Computed values

AlZn<sub>11</sub>Hf in C2/m was studied in DFT (r2SCAN), where its absolute value of eQV_zz/h at the aluminum nucleus equals 1.65 MHz and its maximum aluminum nuclear quadrupole resonance (NQR) frequency equals 0.494 MHz.